Simulation summary

compound & symmetry & theory & result \\
\hline
PtNiCuAl3 & P4mm & MACE-MPA-0 (machine-learned potential) & lowest optical phonon at the zone centre (negative if imaginary) 74.18 cm⁻¹ \\
Ca8Cd3Ag & P422 & DFT-PBEsol & bulk modulus 29 GPa \\
MgSn5 & Cmmm & AM05 & volume 25 Å³/atom \\
TiTaC2 & P4mm & DFT-r2SCAN & phonon-limited resistivity at 300 K 18 μΩ cm \\